AgCuCoSn in No. 216 (5 GPa) was studied in WC, where its computed Eg equals 0.0 eV. ordered Ge0.9Si0.1 in No. 160 (+2.4% isotropic strain within the (0001) plane) was studied in LDA, where its strain energy per atom equals 12.60 meV per atom and its average in-plane normal stress (+ tensile, − compressive) equals 3.703 GPa.